Simulation summary

Zr3Cr8Al (P3m1) was studied in optB88-vdW, where its density of states N(E) averaged over approximately EF ± 0.4 eV equals 1.043 states/eV per atom.
The (100) surface of Ga2BAs2Sb (Imm2) (3.9 Å film) was studied in LDA, where its conduction band minimum below the vacuum level equals 3.92 eV.
Within HSE06, a two-dimensional crystal of ordered MoS0.5Te1.5 (#12) (thickness of 4 layers) is found to have a calculated minimum direct band gap of 1.397 eV.
a (100)-oriented In6PSb5 surface (#5) (6.8 Å thick film) was studied in MS-PBEl (remark: doubtful: it includes the strain energy of another functional's geometry), where its surface formation energy equals 0.40 J m⁻².